DFT results

BaBi₂O₆ (space group Fddd) by r2SCAN → m_h* (harmonic average over directions) 1.991 m₀
InCoF₆ (space group R3̄) by MS-PBEl → spin polarisation of the electronic states near the Fermi level -99.62 %, largest atomic spin magnetic moment 3.198 Bohr magnetons
Sr₃PdCu, (010) film, thickness ≈ 8 Å, indices referred to the ordered cell by PBEsol → a 7.233 Å, lattice parameter b 10.85 Å, mean nearest-neighbour (NN) spacing 2.806 Å, thickness d from the bottommost to the topmost atom 6.466 Å
beta-cobalt(II) pyrophosphate, (110)-oriented surface, thickness t = 15.0 Å by CHGNet 0.3.0 (machine-learned potential) → surface energy 0.19 J/m2
Rh₄As₄TeSe₃ (space group R3) by PET-OMAD-S (machine-learned potential) → mean atomic volume 17.9 Å³ per atom
Ta₃WTi₂C₆ (space group P1̄), neutral Ta-on-Ti antisite, 24-site supercell by r2SCAN+SOC → D(E) averaged from about 0.4 eV below to about 0.4 eV above E_F 0.292 states/eV per atom
Ca₂PtAl₃ (space group R3̄m), Mg atom occupying a Ca lattice site, 12.5% Mg-doped by OFR2 → D(E) averaged from about 0.4 eV below to about 0.4 eV above E_F 0.433 states/eV per atom
MgPbS₂ (space group R3̄m), (112̄0)-oriented surface, thickness t = 5.8 Å by PET-OMat-S (machine-learned potential) → surface energy 0.62 J/m2